Simulation summary

Calculations on one He atom in densified form of amorphous SiO2 with r2SCAN+rVV10 (remark: not checked against measurements; the glass is a bond-switching model) yield a solution energy E_sol at the lowest-energy site (gas-phase reference, negative = bound, median over 5 simulation cells) of -0.03 eV and a median solution energy over 5 cells with zero-point correction (most favourable site in each, relative to the free gas, negative if bound) of -0.01 eV.